Calculated properties

Compound, Space group, Theory, Reflectance at a wavelength of 450 nm [%], Reflectance at a wavelength of 550 nm [%], Reflectance at a wavelength of 633 nm [%], Reflectance at a wavelength of 650 nm [%]
BaCaN, P3m1, r²SCAN+rVV10, 26, 24, 20, 18